{"compound": "monoclinic Ti4CoAl3 intermetallic", "space_group": "Cm", "system": "(001) plane strained biaxially by +0.5%", "method": "PET-OMat-S (machine-learned potential)", "cell volume per atom [Å³ per atom]": 15.6}
{"compound": "ZnBi2O6", "space_group": "C2", "method": "SOGGA", "589 nm reflectivity [%]": 28.94, "589 nm refractive index": 2.799, "imaginary part of the refractive index at 589 nm": 1.150, "193 nm refractive index": 2.315, "imaginary part of the refractive index at 193 nm": 0.935}
{"compound": "tetragonal Ga3AsBi2", "space_group": "P4/mmm", "system": "at the lattice parameters of Ga3PBi2", "method": "HSE06", "theoretical band gap [eV]": 0.00}
{"compound": "1T-HfSe2", "system": "uniaxially strained by +1.5% along [0001]", "method": "HSE06+D3", "electron effective mass [mₑ]": 0.46}
{"compound": "rhombohedral Cu8In3Sn intermetallic", "space_group": "R3m", "method": "HSE06", "theoretical band gap [eV]": 0.00}
{"compound": "RbLiMoO4", "space_group": "P31c", "method": "vdW-DF-cx", "cell volume per atom [Å³ per atom]": 18.2}
{"compound": "cubic Ba3SiO", "space_group": "Pm-3m", "system": "at the lattice parameters of Sr3SiO", "method": "revTPSS", "N(E) within ~0.2 eV of E_F [states/eV per atom]": 0.252}
{"compound": "rhombohedral Al6C3N2", "space_group": "R-3m", "method": "Hartree-Fock", "theoretical band gap [eV]": 6.42}